First-principles data

1. MgCdSSe in P3m1, (11-20) surface, 4.2 Å film: mBEEF (remark: doubtful: it includes the strain energy of another functional's geometry) surface formation energy 0.4 J m⁻²
2. CoPt2 in I4_1/amd, (1 1 0) surface, 8.0 Å thick: DFT-PBEsol density of states N(E) averaged over approximately EF ± 0.2 eV 1.296 states/eV per atom, spin polarisation of the electronic states near the Fermi level -48.03 %, maximum site-projected spin moment 2.122 μB
3. GePdSi2Sr in C2: DFT-r2SCAN cell volume per atom 19 Å3/atom
4. CoIr in P-3m1, (10-10) surface, 4.6 Å thick: DFT-r2SCAN calculated bandgap 0.0 eV
5. L12-ordered Fe3Pt, (3 1 1) surface, 4.4 Å thick: r²SCAN+rVV10 density of states N(E) averaged over approximately EF ± 0.2 eV 0.733 states/eV per atom, spin polarisation of the electronic states near the Fermi level -63.55 %, maximum site-projected spin moment 3.290 μB
6. AlGaSSe in P-3m1, two-dimensional crystal, 4 ML: DFT (LDA) E_vac − E_CBM 4.7 eV
7. K2N4TiW in I-4, neutral Ti vacancy defect, calculated in a cell of 40 atoms: vdW-DF2 total spin magnetic moment of the cell 4 μB, maximum site-projected spin moment 0.388 μB
8. ordered Nb3Al0.5Ga0.5 in Pm-3: rSCAN calculated bandgap 0.0 eV
9. NaLaSe2 in R-3m, neutral Se vacancy, 52-atom cell: SCAN0 (remark: doubtful: a hybrid seldom loses a moment, so this one has probably kept a false state from its start) calculated largest spacing between adjacent energy levels near the Fermi level 2.955 eV, total spin magnetic moment of the cell 0.000 μB, maximum site-projected spin moment 0.024 μB
10. Ag3Pt2 in R-3m, Cu replacing Ag (next to 6 Ag and 6 Pt), 1 out of 21: DFT-r2SCAN lattice constant a 2.802 Å, unit-cell edge length c 35.40 Å, average distance from the impurity site to the 12 nearest atoms 2.790 Å, volume change per atom -0.831 %
11. Cd5HgSSe5 in R3, Sb substituting for Se (site 2 of 3), 1 in 20: DFT-r2SCAN total spin magnetic moment of the cell 1 μB, maximum site-projected spin moment 0.312 μB
12. YNb2Ru3 in P4/mmm, (110) surface, 4.4 Å film: DFT-PBEsol work function 4.0 eV